First-principles data

Ag3Mg2 in I4/mmm, no. 139 | DFT (r2SCAN) | mean Bader charge (Mg) 1.56 e | mean Bader charge (Ag) -1.04 e
SnBa2Te2F2 in P-4m2, no. 115 | r²SCAN+rVV10 | mean Bader charge (Ba) 1.57 e | mean Bader charge (Sn) 0.67 e | mean Bader charge (Te) -1.04 e | mean Bader charge (F) -0.87 e